Calculated properties

We ran PBEsol on cadmium-site mercury in Cd₂GeAs₄ (Pnma) (1 in every 8 substituted) and found that its substitution energy is 0.35 eV.

When gallium-site copper in Ba₃Ga₂Al₃ (P6₃/mmc) (1 in every 8 substituted) is calculated with PET-OMAD-S (machine-learned potential), the substitution energy is 0.98 eV.